Computed values

A neutral Al vacancy in Nb2AlC MAX phase (space group P63/mmc) (Al-rich) was studied in DFT (r2SCAN), where its unrelaxed E_form equals 3.38 eV and its change in net magnetisation equals 0.0 Bohr magnetons.

Within DFT (r2SCAN), a neutral F vacancy in MgZr2F10 (space group C2/c) (site 8f at 0.09 0.22 0.06, F-rich) is found to have an unrelaxed E_form of 6.21 eV and a change in net magnetisation of 1 Bohr magnetons.

Within DFT (r2SCAN), the neutral V(Nb) defect in tetragonal tungsten bronze Ba3Nb5O15 (site 8j at 0.08 0.21 0.5, Nb-rich) is found to have an unrelaxed E_form of 12.93 eV and a change in net magnetisation of 0.0 Bohr magnetons.

Within DFT (r2SCAN), the neutral V(As) defect in pyrite-type silicon diarsenide (As-rich) is found to have an unrelaxed E_form of 2.03 eV.

Within DFT (r2SCAN), the neutral V(S) defect in orthorhombic La2ZrS5 (space group Pnma, no. 62) (site 8d at 0.08 0.53 0.67, S-rich) is found to have an unrelaxed E_form of 3.90 eV.

Within DFT (r2SCAN), a neutral O vacancy in NaOsO3 (space group Pnma) (site 4c at 0.49 0.25 0.58, O-rich) is found to have an unrelaxed E_form of 4.23 eV and a change in net magnetisation of 0.0 Bohr magnetons.

The neutral V(Co) defect in orthorhombic CoPt5 (space group Cmmm, no. 65) (Co-rich) was studied in DFT (r2SCAN), where its unrelaxed E_form equals 1.20 eV and its change in net magnetisation equals -3.9 Bohr magnetons.

The neutral V(As) defect in orthorhombic SrCaMgAs2 (space group Cmc2_1, no. 36) (site 4a at 0 0.17 0.55, As-rich) was studied in r2SCAN+rVV10, where its unrelaxed E_form equals 4.38 eV.